Simulation summary

| Compound | Space group | System | Functional | Mean density of states in a window of roughly ±0.2 eV centred on EF [states/eV per atom] | Spin polarization ratio near the Fermi energy [%] | Largest atomic spin magnetic moment [μB] |
|---|---|---|---|---|---|---|
| Zr-Ti-Ga compound Zr2TiGa2 | P4/mbm | (101)-oriented surface, 9.9 Å thin film | DFT (PBEsol) | 1.069 | -2.41 | 0.621 |